Computed values

compound & symmetry & case & theory & lattice strain Δd/d0 of the (0001) planes [%] \\
\hline
Rh₂NiAl₄ & R3̄m, no. 166 & (0001) plane strained biaxially by -3% & DFT (r2SCAN) & 2.796 \\
Mo2In2C & P63/mmc & -1% biaxial strain in the (0001) plane & DFT (r2SCAN) & 0.591 \\
C₄F₆ & R3̄m, no. 166 & (0001) plane strained biaxially by +1% & HSE06+D3 & -0.005 \\
Sr₃Ga₃Ge₂TaO₁₄ & P321, no. 150 & (0001) plane strained biaxially by +2% & hybrid DFT (HSE06) & -1.461 \\
Ti2V2C3 & R3m & -2% biaxial strain in the (0001) plane & DFT (r2SCAN) & 1.141 \\
Ir3Si2 & P-3m1 & -1% biaxial strain in the (0001) plane & DFT (r2SCAN) & 1.455 \\
Ge₃Sc₂Se₃Te₃ & R3m, no. 160 & (0001) plane strained biaxially by +1.2% & r2SCAN+rVV10 & -1.288 \\
W₂Co₃Ni₃ & R32, no. 155 & (0001) plane strained biaxially by +0.75% & DFT (r2SCAN) & -0.728 \\
Y₄HfZr₃O₁₄ & R3̄m, no. 166 & (0001) plane strained biaxially by +3% & DFT (r2SCAN) & -2.145 \\
Hf₃SSe₂Te₃ & P3m1, no. 156 & (0001) plane strained biaxially by +0.8% & r2SCAN+rVV10 & -0.472 \\
V₂MoO₆ & P3̄1m, no. 162 & (0001) plane strained biaxially by +3.6% & DFT (r2SCAN) & -3.926 \\
Hf4AuGeC2 & P-6m2 & -1.5% biaxial strain in the (0001) plane & DFT (r2SCAN) & 1.047 \\
Zn₄AlGaO₇ & P6₃/mmc, no. 194 & (0001) plane strained biaxially by -3% & DFT (r2SCAN) & 2.160 \\
CdZnSe₂ & P3m1, no. 156 & (0001) plane strained biaxially by -2.4% & DFT-PBEsol & 1.804 \\
delta-AuSn & - & (0001) plane strained biaxially by +2% & DFT (r2SCAN) & -1.157 \\
Ti₃Te₄ & R3̄, no. 148 & (0001) plane strained biaxially by +1% & DFT (r2SCAN) & -1.151 \\